DFT results

* monoclinic Au2 Ge1 Ni1 O4 (P2/c): r2SCAN+U net spin moment 0.00 μB per atom
* tetragonal Mo3 Ti2 (I4/mmm): r²SCAN net spin moment 0.00 μB per atom
* Zr5S2 (C2/c): r²SCAN net spin moment 0.00 μB per atom
* orthorhombic Hf2 O6 Ti1 (Pbcn): r²SCAN net spin moment 0.00 μB per atom